HSE06 ΔSCF run on amorphous Al2O3 film on amorphous InGaZn4O7, O atom (bonded to 2 Al at 1.84 to 1.89 Å and 1 Zn at 1.87 Å; 3.2 Å from the defect's centre; 0.3 Å into the amorphous Al2O3 from the interface) at C on O's site with added H (charge +3; 1.8 Å into the amorphous InGaZn4O7 from the interface) in a stack (remark: atoms' shifts narrowly missed their lab check; one small model of the interface; includes a wider rearrangement of the stack; a lower structure may be missing; includes this model's interface dipole) finished: O 1s CLS vs. mean BE inside defect-free a-InGaZn4O7 = 0.55 eV
HSE06 (relaxed in HSE06) run on O_i defect in amorphous In-Ga-Zn oxide, cation ratio In:Ga:Zn = 3:1:1, site forming a peroxide O–O dimer in charge state 0, first O bound to In (2.11 Å) and In (2.11 Å), second to Zn (2.06 Å) and In (2.15 Å) (remark: a learned potential made the glass; not checked against measurements, and a related check on crystals missed; one site in one model; a lower form of another sort isn't counted) finished: U_eff = -1.22 eV
vdW-DF2 run on SiHCl3 adsorbed on bare Cu(111), coverage 1.14 per nm², reacted: split into SiHCl2 (on Cu) and Cl (on Cu), 1 Si-Cl bond opened (remark: the same calculation in r2SCAN+rVV10 missed its lab check; other products may be lower) finished: reactive adsorption energy from the gas (negative if exothermic) = -0.26 eV
DFT-LDA run on Ruddlesden-Popper phase Sr3Ti2O7, (001) film clamped to the lattice of SrRuO3, space group I4/mmm, the ideal Ruddlesden-Popper cell's axes a ≤ b, single domain at 0 K and fixed strain (remark: the same calculation in r2SCAN+rVV10 missed its lab check) finished: large-signal εr (E ⊥ film plane, ±1 MV/cm) = 26.2, out-of-plane ΔP at 1 MV/cm = 2.23 μC/cm², energy-storage density W at 1 MV/cm normal to the film = 1.12 J/cm³